crystal, symmetry, case, functional, remark, result
rutile TiO₂, "P4₂/mnm, no. 136", "Ir_Ti defect, charge +1, spin 1, about D2h symmetry, nucleus: O with 1 Ir at 1.91 Å and 2 Ti at 2.04 to 2.05 Å, 1.91 Å from the atom with the most spin, mean of 2 alike", DFT-HSE06, -, site-projected net spin of p character (PAW sphere) 0.135 electrons
polar orthorhombic (Pca21) ZrO2 with Sr on 3.12% of the cation sites and Mo on 3.12% of the cation sites, -, "stress-free, one quasi-random Zr30SrMoO64 cell, uniform polarization reversal with the polar and spacer layers swapping roles", HSE06 on r2SCAN+rVV10 geometries, -, calculated Eg (at the transition state) 3.42 eV
"clean Si(111) 2×2, adatom/rest-atom reconstructed", -, "C atom (in CH3In; bonded to 3 H and In) of reacted InMe3 (split into CH3In (on Si) and 2 × CH3 (on Si)), coverage 0.65 per nm²", r2SCAN on r2SCAN+rVV10 geometries, the real surface's full reconstruction is left out; other products may be lower, "ground-state Bader charge of C -0.38 e; final-state partial charge on C from Bader analysis, including the charge of the core hole -1.19 e; screening electrons gained by the adsorbate with the core hole (Bader count, which overstates charge transfer) 0.48"
reaction Al(CH₃CH(CH₂)CH₃)2* + ZrI₄* → Al(CH₃CH(CH₂)CH₃)2I* + ZrI₃* on Al-terminated D023-ZrAl₃(110), -, -, harmonic transition-state theory on optB88-vdW//rev-vdW-DF2, "the same calculation in rev-vdW-DF2 missed its lab check on barriers; close to its periodic image, so may depend on the cell's size", "log10 of the forward rate coefficient in s⁻¹ per surface site at 200 °C, for unit coverages of the reactants 7.4; log10 of the forward rate coefficient in s⁻¹ per surface site at 300 °C, for unit coverages of the reactants 8.3; log10 of the forward rate coefficient in s⁻¹ per surface site at 400 °C, for unit coverages of the reactants 9.0; log10 of the reverse rate constant in s⁻¹ at 300 °C, per site at unit coverages 11.9"
a-In–Ga–Zn–O with cation ratio In:Ga:Zn = 1:3:6, -, "Ga atom (bonded to 4 O; 3.56 Å from the defect) at interstitial H (charge -1; as H on metal; nearest metals Zn at 1.7 Å, Zn at 1.7 Å, Zn at 3.1 Å, Zn at 3.1 Å and Zn at 3.3 Å)", DFT-r2SCAN, such values missed their lab check; a learned potential made the glass; usually not the lowest form at this charge, ⁷¹Ga QCC (C_Q) 18.0 MHz; asymmetry parameter η of the electric field gradient tensor 0.66
3C-GaP, -, "V_Ga–N_P center, charge -1, spin 1, about C3v symmetry, nucleus: P with 4 Ga at 2.36 to 2.37 Å, 3.92 Å from the atom with the most spin, mean of 3 alike", PBEsol on HSE06 geometries, the isotropic part lacks core polarization; in a test radical the isotropic part was over 25% off the all-electron value, isotropic component of the phosphorus-31 hyperfine tensor 10.9 MHz; dipolar ³¹P hyperfine coupling T (A∥ = A_iso + 2T) 6.82 MHz
amorphous phase of Si₄O₅N₂, -, "reaction Si-O + HBr → Si-Br + H-O of one molecule with one Si-O bond, at one 1.62 Å bond picked for a low transition state, with the attacked Si bonded to 2 O and 2 N, and the leaving O to 2 Si at an angle of 132° to the bond, in the product", r2SCAN+rVV10, a learned potential made the glass; the attacked bond doesn't fully break, Si–O distance (attacked atom to leaving atom) 1.86 angstrom; distance between the attacked Si and the Br of the molecule 2.35 angstrom; Br(molecule)–H(transferred) distance 3.00 angstrom; separation between the departing oxygen and the hydrogen being transferred 1.02 angstrom
a-InZnO (In:Zn = 1:1), -, "In atom (bonded to 5 O; 3.03 Å from the defect) at an O vacancy holding two H (charge +2; as one H on metal and a hydroxyl; the missing O was bonded to 3 In; nearest metals In at 1.9 Å, In at 2.3 Å, In at 2.7 Å, Zn at 3.3 Å and Zn at 3.4 Å)", DFT-r2SCAN, "such values missed their lab check, which had only other elements; a learned potential made the glass; includes a lasting rearrangement of the glass", nuclear quadrupole interaction constant C_Q(¹¹⁵In) -349 MHz; asymmetry parameter η of the electric field gradient tensor 0.75
"a-Si₃N₄ (4.3 F nm⁻², 4.3 NH nm⁻²)", -, "etch step (*N)3SiF + Cl(g) → (*N)2SiClF + *N• (Cl• breaking the Si-N back bond, from the Si side), at a site with one Si that starts bonded to F at 1.58, N at 1.73, N at 1.77 and N at 1.80 Å, whose 1.80 Å bond breaks, 1.16 nm² cell", transition-state theory on rev-vdW-DF2//r2SCAN+rVV10, "r2SCAN+rVV10 missed its lab check on barriers; a barrierless path may exist; a lower path may exist; for an etchant aimed at that atom, though a free one may go elsewhere; its edge-sharing tetrahedra may be unusually reactive; one patch of a glass that a learned potential made; one site of one small amorphous model; semilocal DFT tends to lower or remove radicals' barriers; the surface is metastable, as it has a lower form", log10 of the rate constant in s⁻¹ for passage from the adsorbed state through the TS at 25 °C 7.4; log10 of the rate constant in s⁻¹ for passage from the adsorbed state through the TS at 250 °C 9.8; log10 of the rate constant in s⁻¹ for passage from the adsorbed state through the TS at 600 °C 11.1
reaction Ru(EtCp)(dmpd)* → Ru(dmpd)* + (EtCp)* on Ru(0001) precovered with 7.5 CO per nm², -, "1.59 nm² cell, dmpd: 2,4-dimethylpentadienyl", r2SCAN+rVV10//rev-vdW-DF2, the same calculation in rev-vdW-DF2 missed its lab check on clean surfaces' barriers; a lower path may have been missed; any barrier to entering the layer is left out; the saddle is mainly another motion than the bond's breaking, "apparent activation barrier, referenced to the gas-phase reactant -1.32 eV"
Mo₃Si, "Pm-3n, no. 223", "Brᵢ defect, most stable site, Br next to 1 Si and 3 Mo, host Si displaced off the lattice sites, Br taken from HBr with release of H2", DFT-r2SCAN, "not checked against measurements; the small cell strains the interstitial, raising its energy", energy of solution ΔE_sol (ZPE not included) 10.62 eV; heat of solution with zero-point correction 10.64 eV
O diffusion along the Σ19 (331)[1-10] symmetric tilt grain boundary in fcc Cu, -, -, DFT-PBEsol, the same calculation in r2SCAN missed its lab check, "Q along [1-10] (formation + migration) 0.15 eV; Q along [11-6] (formation + migration) 1.29 eV; change in diffusion activation energy from bulk to boundary (direction of lowest activation energy) -0.42 eV; activation enthalpy of s·δ·Dgb relative to volume diffusion, lowest-energy direction -1.53 eV"